Simulation summary

Compound, Space group, System, Functional, Result
Sc2SbBi, No. 57, "(010)-oriented surface, 10.8 Å film", r²SCAN, mean distance to the closest neighbouring atom 2.927 Å; film thickness (nucleus to nucleus) 9.608 Å; shortest interatomic contact 2.888 Å
WCo, No. 166, "(10-10)-oriented surface, 4.6 Å film", r²SCAN, mean distance to the closest neighbouring atom 2.427 Å; film thickness (nucleus to nucleus) 3.886 Å; shortest interatomic contact 2.355 Å
SrZnGa2Sn, No. 44, "(100)-oriented surface, 6.7 Å film", r²SCAN, mean distance to the closest neighbouring atom 2.813 Å; film thickness (nucleus to nucleus) 5.018 Å; shortest interatomic contact 2.602 Å
Rb2PbO3, No. 62, "(100)-oriented surface, 9.1 Å film", HSE06, mean distance to the closest neighbouring atom 2.248 Å; film thickness (nucleus to nucleus) 12.56 Å; shortest interatomic contact 1.923 Å
AgCu5, No. 38, "(010)-oriented surface, 3.9 Å film", r²SCAN, mean distance to the closest neighbouring atom 2.442 Å; film thickness (nucleus to nucleus) 2.937 Å; shortest interatomic contact 2.362 Å
Ti2V2C3N, R-3m, "(11-20) surface, 7.4 Å film", r²SCAN, mean distance to the closest neighbouring atom 2.009 Å; film thickness (nucleus to nucleus) 5.980 Å; shortest interatomic contact 1.913 Å
SrCO3, Ama2, "(110) surface, 10.7 Å film", r²SCAN, mean distance to the closest neighbouring atom 1.525 Å; film thickness (nucleus to nucleus) 9.736 Å; shortest interatomic contact 1.262 Å
La2Ta2O5Se2, I4/mmm, "(101) surface, 12.0 Å film", r²SCAN, mean distance to the closest neighbouring atom 2.212 Å; film thickness (nucleus to nucleus) 10.93 Å; shortest interatomic contact 1.882 Å
GeSb2SeTe3, Pm, "sheet, 2 layers", r²SCAN+rVV10, mean distance to the closest neighbouring atom 2.896 Å; thickness t measured between outermost atomic centres 25.05 Å; mean layer spacing 13.96 Å
TaAsO5, P4/n, "(100) surface, 16.6 Å film", HSE06, mean distance to the closest neighbouring atom 1.716 Å; film thickness (nucleus to nucleus) 16.35 Å; shortest interatomic contact 1.598 Å
Pt3Cu2, No. 166, "(0001)-oriented surface, 10.8 Å film", r²SCAN, mean distance to the closest neighbouring atom 2.634 Å; film thickness (nucleus to nucleus) 8.473 Å; shortest interatomic contact 2.631 Å
U2Pt2In, No. 136, "(100)-oriented surface, 11.1 Å film", GGA-PBEsol, mean distance to the closest neighbouring atom 2.740 Å; film thickness (nucleus to nucleus) 10.01 Å; shortest interatomic contact 2.503 Å
Mg2LaPd, Cmcm, "(010) surface, 10.4 Å film", r²SCAN, mean distance to the closest neighbouring atom 2.848 Å; film thickness (nucleus to nucleus) 9.073 Å; shortest interatomic contact 2.767 Å
Sc2Fe3Al, P63/mmc, "(10-10) surface, 4.3 Å film", GGA-PBEsol, mean distance to the closest neighbouring atom 2.398 Å; film thickness (nucleus to nucleus) 3.158 Å; shortest interatomic contact 2.203 Å
CdZn3Se2Te2, No. 156, "(11-20)-oriented surface, 8.4 Å film", HSE06, mean distance to the closest neighbouring atom 2.504 Å; film thickness (nucleus to nucleus) 7.513 Å; shortest interatomic contact 2.387 Å
YAu6Al, No. 12, "(010)-oriented surface, 10.8 Å film", GGA-PBEsol, mean distance to the closest neighbouring atom 2.734 Å; film thickness (nucleus to nucleus) 8.721 Å; shortest interatomic contact 2.596 Å